Simulation summary

At the r²SCAN+rVV10 level, a free-standing (110) film of 6 cation layers cut from rutile (P42/mnm) TiO2 (2×1 cell, bare, doped with 2 N for O and 1 O vacancy per 38 Å² cell, dopants in the outermost cation layer) (remark: not checked against measurements) shows an average number of cations bonded to N of 3, a mean N–ligand bond length of 1.905 Å, an average q$_{Bader}$(N) of -1.31 e, a N–N NN distance of 3.31 Å, a closest N-to-O-vacancy distance of 3.91 Å and an average bond vector change in regions remote from the dopants of 0.02 Å.